Within PBE+D3, vulcanite CuTe [Pmmn] is found to have a density of states within about 0.4 eV of the Fermi energy of 0.370 states/eV per atom.
InCu3O2 [R-3m, #166] was studied in r2SCAN, where its density of states within about 0.4 eV of the Fermi energy equals 0.090 states/eV per atom.
Within PBEsol, Mo substituting for Ti in rock-salt TiC [Fm-3m] (1 in 16) is found to have a density of states within about 0.4 eV of the Fermi energy of 0.226 states/eV per atom.
Zr_Ti in TiN (1 in 16) was studied in LDA, where its density of states within about 0.4 eV of the Fermi energy equals 0.380 states/eV per atom.
Si_Sn× in GeSi3C3Sn [P3m1, #156] (32-atom cell) was studied in PBEsol, where its density of states within about 0.4 eV of the Fermi energy equals 0.206 states/eV per atom.
Within r2SCAN, Ag_Al in Al (1 in 27) is found to have a density of states within about 0.4 eV of the Fermi energy of 0.327 states/eV per atom.
Al substituting for Ge in Ge [Ia-3] (1 in 32) was studied in optB86b-vdW, where its density of states within about 0.4 eV of the Fermi energy equals 0.174 states/eV per atom.
A neutral Si vacancy (site 2 of 4) in CSi7 [P-4m2] (32-atom cell) was studied in GFN1-xTB (tight binding), where its density of states within about 0.4 eV of the Fermi energy equals 0.276 states/eV per atom.
Within vdW-DF-C09, NbWS4 [P-6m2] is found to have a density of states within about 0.4 eV of the Fermi energy of 0.363 states/eV per atom.
Ge substituting for Sb (5-fold site) in LaPd2Sb2 [P4/nmm] (25% Ge) was studied in WC, where its density of states within about 0.4 eV of the Fermi energy equals 0.475 states/eV per atom.
Within r2SCAN+rVV10, TaMoS3Se [P3m1] is found to have a density of states within about 0.4 eV of the Fermi energy of 0.336 states/eV per atom.
Within LDA, Zr3WTiC5 [R3m, #160] is found to have a density of states within about 0.4 eV of the Fermi energy of 0.255 states/eV per atom.